Computed values

crystal  symmetry  system  expt.  method  remark  result
intermetallic ScZr3In3(0001) slab  P63/m  film thickness 12.2 Å  -  HSE06  -  work function φ 3.90 eV
intermetallic Mg3La3AuIn2  P31m  neutral vacant In site, 27-atom supercell, referenced to the pure elements  -  HSE06  doubtful: it includes the strain energy of another functional's geometry  formation energy 1.93 eV
AlZn5SeTe5  P1  far configuration  -  AM05  -  calculated maximum bandgap in the neighbourhood of the Fermi energy 0.933 eV; calculated HOMO-LUMO energy gap ΔEHL 0.000 eV
intermetallic HfZrBi(100) slab  Pnma  film thickness 11.2 Å  -  HSE06  -  DOS near EF (about ±0.2 eV) 0.671 states/eV per atom
ordered InSiTe2.5S0.5  -  sheet  -  HSE06  -  calculated band gap 1.45 eV
LaSc3H4I8  Imm2  -  -  r²SCAN+D3(BJ)  -  enthalpy of mixing ΔH_mix from the P63/mmc end members LaHI2 and ScHI2 28.51 meV per atom
manganese cobalt germanide (Mn5Co6Ge)  Immm  -  -  PET-OMat-S (machine-learned potential)  -  formation energy per atom -0.13 eV atom⁻¹
titanium indium sulfide (Ti3InS6)  P-3m1  -  -  HSE06  -  DOS near EF (about ±0.4 eV) 0.289 states/eV per atom
titanium molybdenum selenide (TiMoSe4)  C2/m  sheet, 2-layer  -  rev-vdW-DF2  -  DOS near EF (about ±0.2 eV) 0.613 states/eV per atom
intermetallic TiRh3  Pm-3m  Ag on the Rh site, 1 out of 24  -  HSE06  -  substitution energy E_sub 1.36 eV
TlMnAlF6  P312  O substituting for F, 1 in 18  -  HSE06  -  calculated maximum bandgap in the neighbourhood of the Fermi energy 3.585 eV; calculated HOMO-LUMO energy gap ΔEHL 3.585 eV; total spin moment per cell 14 μ_B; maximum local spin moment 4.466 μ_B
Zr3GeO8  P-43m  -  -  SevenNet-l3i5 (machine-learned potential)  doubtful: the cell and its end members may not have kept one structure  enthalpy of mixing ΔH_mix from the Pbcn end members GeO2 and ZrO2 -47.25 meV per atom
La2HfO5  C2/c  neutral Hf interstitial, 48-atom cell  -  r²SCAN  -  total spin moment per cell 2 μ_B
manganese cobalt germanide (MnCoGe)  P63/mmc  -  saturation moment per atom = 0.9 μB (Ni2In type)  r²SCAN  -  net spin moment 1.45 μ_B/atom
La2PtGe3  Pmm2  Ca substituting for La (next to 8 Ge and 4 Pt), 1 in 8  -  WC  doubtful: it includes the strain energy of another functional's geometry  substitution energy E_sub 0.66 eV
FeCoPd2  I4/mmm  (100) surface, 7.5 Å film  -  HSE06  -  calculated band gap 0.00 eV
RuCoGaSi  F-43m  neutral Co vacancy, 32-atom cell  -  r²SCAN+rVV10  -  DOS near EF (about ±0.4 eV) 0.331 states/eV per atom
intermetallic Y2Fe3Al(10-10) slab  P63/mmc  film thickness 13.4 Å  -  LDA  -  calculated band gap 0.00 eV
intermetallic BaPt3(10-10) slab  R-3m  film thickness 5.2 Å  -  PBEsol  -  work function φ 3.54 eV
molybdenum platinum silicide (MoPt2Si3)  Pmc21  neutral Pt-on-Si antisite defect (next to 4 Mo and 2 Pt), 24-atom supercell, referenced to the pure elements  -  LDA  doubtful: it includes the strain energy of another functional's geometry  formation energy 2.49 eV
Heusler ErAu2In(110) slab  -  film thickness 4.9 Å  -  r²SCAN  doubtful: this method may have relaxed the cell to another structure than the given one  DOS near EF (about ±0.2 eV) 1.006 states/eV per atom; degree of spin polarisation around EF -55.22 %
U2Ir2In  P4/mbm  -  -  HSE06  -  DOS near EF (about ±0.2 eV) 0.653 states/eV per atom; degree of spin polarisation around EF 28.56 %; maximum local spin moment 1.859 μ_B
yttrium manganese boride (YMn2B2)  I4/mmm  -  -  PET-OMat-S (machine-learned potential)  -  formation energy per atom -0.37 eV atom⁻¹
Sr2NiPdSe4  C2/m  -  -  mBEEF  doubtful: it includes the strain energy of another functional's geometry  enthalpy of mixing ΔH_mix from the Cmcm end members SrPdSe2 and SrNiSe2 2.163 meV per atom
YBr3  -  neutral Y vacancy in a sheet, 32-atom cell  -  HSE06  -  calculated maximum bandgap in the neighbourhood of the Fermi energy 2.827 eV; calculated HOMO-LUMO energy gap ΔEHL 2.196 eV; total spin moment per cell 3 μ_B; maximum local spin moment 0.379 μ_B
SrGe2  Pnma  La substituting for Sr (9-fold site), 1 in 8  -  LDA  -  calculated HOMO-LUMO energy gap ΔEHL 0.000 eV
zirconium titanium tin sulfide (ZrTi2SnS8)  P2/m  Sb on the Sn site, 1 out of 4  -  TM  doubtful: it includes the strain energy of another functional's geometry  substitution energy E_sub 0.68 eV
stibioclaudetite (SbAsO3)  P21/c  Pb on the Sb site, 1 out of 8  -  rVV10  -  total spin moment per cell 1 μ_B; maximum local spin moment 0.136 μ_B
yttrium rhodium oxide (Y5Rh2O12)  C2/m  -  -  SevenNet-0 (machine-learned potential)  -  formation energy per atom -2.63 eV atom⁻¹
rock-salt TiN  Fm-3m  Sc on the Ti site, x_Sc = 6.25%  -  PBEsol  -  DOS near EF (about ±0.4 eV) 0.386 states/eV per atom
intermetallic Y3PdAg2  P4/mmm  Au on the Pd site, 1 out of 4  -  vdW-DF-C09  -  DOS near EF (about ±0.4 eV) 0.772 states/eV per atom
yttrium ruthenium arsenide (YRu6As4)  P-6m2  Ge on the As site (9-fold site), 1 out of 12  -  r²SCAN  -  unit-cell edge length a 7.131 Å; c-axis lattice parameter 3.827 Å; average nearest-neighbor distance at the 9-coordinate dopant site 2.526 Å; ΔV/V (per-atom volumes) 0.049 %